DFT results

Cl at the Σ9 (221)[1-10] symmetric tilt grain boundary in fcc Rh (most stable site, one solute atom per 0.87 nm²) was studied in r2SCAN meta-GGA, where its closest Cl-Rh separation at the solute atom equals 2.34 Å, its net Bader charge of the Cl solute equals -0.41 e and its site volume of the Cl solute from Voronoi tessellation equals 15.8 Å3.